Computed values

ZrSn2S3Se3 (P3m1)
functional: r2SCAN+rVV10
hole mass (harmonic mean over directions): 0.355 m_e

AgPt (P4/nmm), on the lattice of RuPt
functional: DFT (PBEsol)
remark: without LO-TO splitting
highest zone-center phonon frequency: 249 cm-1